At the B2GP-PLYP-D3(BJ)//ωB97X-D3(BJ) level, dissociative ionization of gaseous YCl3(C2H4) into YCl2(C2H4) + Cl⁺ + 2 e⁻ by electron impact (remark: not checked against measurements) shows a 0 K thermochemical threshold energy of 17.75 eV.